Computed values

formula; case; theory; remark; intrinsic coercive field for forward switching, from the steepest slope of the energy path [MV/cm]; backward-switching intrinsic Ec, from the steepest gradient of the energy–polarization path [MV/cm]
wurtzite Al0.75Sc0.25N with substitutional Ca (4.17% of cations) and substitutional O (4.17% of anions); 0 GPa, one Al34Sc12Ca2N46O2 quasirandom supercell, spatially uniform +P to −P switching through P6_3/mmc; GGA-PBEsol; "the same calculation in r2SCAN+rVV10 missed its lab check; real films switch at far lower fields"; 12.4; 12.1
polar Pca2₁ ZrO2 with cation-site fractions of 6.25% Y and 6.25% V; zero external stress, one special quasi-random Zr28Y2V2O64 cell, domain-wall-free switching with interchange of the spacer and polar layers; r²SCAN; "the same calculation in r2SCAN+rVV10 missed its lab check; real films switch at far lower fields"; 6.1; 4.7
Pca2_1 Hf0.5Zr0.5O2:Sr with 3.12% Sr on the cation sublattice and 1.56% compensating plus 1.56% uncompensated V_O on the O sublattice; zero external stress, one special quasi-random Zr16Hf15SrO62 cell, domain-wall-free switching with interchange of the spacer and polar layers; GGA-PBEsol; "the same calculation in r2SCAN+rVV10 missed its lab check; real films switch at far lower fields"; 9.7; 8.3
polar orthorhombic (Pca21) ZrO2 with Ce on 12.5% of the cation sites; (111) film at 0% biaxial strain, one quasi-random Zr28Ce4O64 cell, uniform polarization reversal with the polar and spacer layers swapping roles; GGA-PBEsol; "the same calculation in r2SCAN+rVV10 missed its lab check; real films switch at far lower fields"; 6.8; 5.7
Ti-doped polar orthorhombic Hf0.5Zr0.5O2 (Pca2₁) with Ti on 12.5% of cation sites; film orientation (111), biaxial strain +2%, one Hf14Zr14Ti4O64 SQS, switching path: uniform, via tetragonal; r2SCAN+rVV10; "this method missed its lab check; real films switch at far lower fields"; 8.2; 8.0